Formula, System, Functional, Remark, Transition level above valence band of amorphous La2O3 (+1/0) [eV]
an O vacancy near the interface of amorphous La2O3 on amorphous SiO2, "3.3 Å into the amorphous SiO2 from interface 2, at a site bonded to 2 Si", r²SCAN, one site in one model; a metastable level in HSE06; the same calculation in HSE06 missed its lab check, 0.02